Calculated properties

Within HSE06@PBE, the (0001) alpha-Ga2O3 surface (R-3c, No. 167) (9.0-Å-thick slab) is found to have an ionisation energy of 8.23 eV.

An ultrathin sheet of NbMo2ReS8 (niobium molybdenum rhenium sulfide) (Pm, No. 6) (thickness 1 layer) was studied in rev-vdW-DF2, where its ionisation energy equals 5.61 eV.

The (10-10) surface of wurtzite GaN (P63mc) (11.2 Å film) was studied in PBE0@PBE, where its ionisation energy equals 6.85 eV. As measured, GaN (P63mc) has an ionisation energy of 7.5 eV (p-type; sum of electron affinity and band gap).

the (110) Ge3Sn surface (C2/m, No. 12) (4.0 Å layer with hydrogen surface passivation) was studied in WC, where its ionisation energy equals 5.35 eV.